{"compound": "(001) B-tantalum(V) oxide surface", "system": "film thickness 13.4 Å", "method": "PBEsol", "surface energy [J/m²]": 1.7}
{"compound": "TaWMoN3", "space_group": "R3", "system": "neutral C interstitial, 24-atom cell, from the pure elements", "method": "PET-OMat-S (machine-learned potential)", "formation energy [eV]": 3.8}
{"compound": "(112̄0) In₂CTe surface", "space_group": "R3m", "system": "film thickness 7.9 Å", "method": "WC", "ionization energy [eV]": 4.8}
{"compound": "CuPt-ordered InGaSb2", "space_group": "R3m", "system": "neutral Ga vacancy, 28-atom cell, from the pure elements", "method": "PET-MAD-S 1.6 (machine-learned potential)", "formation energy [eV]": 2.4}
{"compound": "CaFCl", "space_group": "P6₃/mmc", "system": "point defect Sc_Ca, on 1 of 8 sublattice sites", "method": "r2SCAN", "net spin moment of the cell [μB]": 1, "largest spin moment on one atom [μB]": 0.524}
{"compound": "Ca₃Ag₃SbP₂", "space_group": "P6̄2m", "method": "PET-MAD-S 1.6 (machine-learned potential)", "formation energy [eV per atom]": -0.8}
{"compound": "Ta2BP", "space_group": "R-3m", "system": "(11-20) surface, 8.3 Å film", "method": "r2SCAN", "work function [eV]": 4.4}
{"compound": "Al₃In₃P₅As", "space_group": "P1", "method": "PET-OMAD-S (machine-learned potential)", "bulk modulus [GPa]": 71}
{"compound": "(100) In₃P₂As surface", "space_group": "I4/mmm", "system": "film thickness 5.9 Å", "method": "PBEsol", "surface energy [J/m²]": 0.8}
{"compound": "Mg₂SiGeO₆", "space_group": "Cm", "system": "point defect v_Mg× (6-fold site), simulation box of 30 atoms", "method": "PBE", "remark": "doubtful: the moment doesn't fit the electron count, so bands are partly filled on this k-mesh", "net spin moment of the cell [μB]": 1.864, "largest spin moment on one atom [μB]": 0.462}
{"compound": "α-titanium nitride bromide", "space_group": "Pmmn", "system": "point defect v_Br×, simulation box of 24 atoms", "method": "vdW-DF-cx", "remark": "doubtful", "net spin moment of the cell [μB]": 0.083, "largest spin moment on one atom [μB]": 0.011}
{"compound": "(100) CaLi₂ surface", "space_group": "I4/mmm", "system": "film thickness 17.1 Å", "method": "MACE-MPA-0 (machine-learned potential)", "surface energy [J/m²]": 0.4}